Calculated properties

1. Ge₃S₄Te₂ (space group P3m1, trigonal), in the unit cell of Sn₃S₄Te₂: r²SCAN+rVV10 lowest optical phonon at the zone centre (negative if imaginary) 11.05 cm⁻¹
2. NbCuZn (space group P6̄m2, hexagonal), in the unit cell of NbIrZn: DFT-PBEsol lowest optical phonon at the zone centre (negative if imaginary) 86.41 cm⁻¹, resistivity from phonons at 300 K (in the basal plane) 83.28 μΩ cm, resistivity from phonons at 300 K (along c) 22.26 μΩ cm, electron-phonon coupling constant λ 0.718, electrons' mean free path at 300 K 2.736 nm
3. Cu2ZnCdV2O8 (space group C2/m), +3% biaxial strain in the (001) plane: DFT-PBEsol lowest optical phonon at the zone centre (negative if imaginary) 30.55 cm⁻¹, mean electronic relative permittivity 6.375, long-wavelength refractive index (mean over directions) 2.525
4. Sc₂SiGeSe₆ (space group R3, rhombohedral), (0001) plane strained biaxially by -4.5%: r²SCAN+D3(BJ) lowest optical phonon at the zone centre (negative if imaginary) 90.63 cm⁻¹
5. HfZn (space group P4/nmm, tetragonal): DFT-PBEsol lowest optical phonon at the zone centre (negative if imaginary) 97.26 cm⁻¹
6. CoNbO₃ (space group R3̄, rhombohedral): MACE-MPA-0 (machine-learned potential) lowest optical phonon at the zone centre (negative if imaginary) 68.80 cm⁻¹
7. LiZrCu₄ (space group F4̄3m, cubic), [110]–[001] shear strain: +3%: DFT-PBEsol lowest optical phonon at the zone centre (negative if imaginary) 112.6 cm⁻¹
8. ordered Sn₀.₅Ge₀.₅O₂ (space group I4̄m2, tetragonal), (001) plane strained biaxially by -1%: DFT-PBEsol lowest optical phonon at the zone centre (negative if imaginary) 153.5 cm⁻¹, mean lattice thermal conductivity at 300 K 10.95 W/(m K), lattice thermal conductivity across the c axis at 300 K 11.61 W/(m K), lattice thermal conductivity along the c axis at 300 K 9.634 W/(m K), mean lattice thermal conductivity at 300 K with a single isotope of each element 11.08 W/(m K)